Simulation summary

| crystal | symmetry | system | theory | remark | result |
|---|---|---|---|---|---|
| Ru₄Zn₃NiP₄ | P4̄3m | - | HSEsol | - | minimum optical phonon frequency ω_min at the Γ point (imaginary modes negative) 81.26 1/cm |
| SnPb₃Se₃Te | R3m | - | GFN1-xTB (tight binding) | - | minimum optical phonon frequency ω_min at the Γ point (imaginary modes negative) 39.21 1/cm |
| AgCNS | Pnnm | -1.5% biaxial strain in the (001) plane | HSE06 | - | minimum optical phonon frequency ω_min at the Γ point (imaginary modes negative) 16.96 1/cm |
| TaN₂F₄ | P1̄ | - | vdW-DF2 | doubtful: the cell's symmetry or starting geometry may have kept it from a lower structure | minimum optical phonon frequency ω_min at the Γ point (imaginary modes negative) 30.25 1/cm |
| Ti₄C₂GeZn | P6̄m2 | - | PBEsol | - | minimum optical phonon frequency ω_min at the Γ point (imaginary modes negative) 90.25 1/cm; ρab (phonon-limited, 300 K) 16.24 uOhm cm; e-ph resistivity at 300 K (I ∥ c) 114.3 uOhm cm; EPC constant λ 0.292; electron MFP at 300 K 8.587 nm |
| Ti₂ZnGa | I4/mmm | - | MACE-MPA-0 (machine-learned potential) | - | minimum optical phonon frequency ω_min at the Γ point (imaginary modes negative) 153.9 1/cm |
| Sr2Pd3Ge | R-3m | - | PBEsol | - | minimum optical phonon frequency ω_min at the Γ point (imaginary modes negative) 86.43 1/cm |
| Ca2CdSeO6 | R-3 | - | PET-OMat-S (machine-learned potential) | - | minimum optical phonon frequency ω_min at the Γ point (imaginary modes negative) 120.3 1/cm |